How well do first-principles methods describe FeGe2 (I4/mcm)?

C33: calculated: r²SCAN 275 GPa | measured: 249.4 GPa (single crystal, 293 K)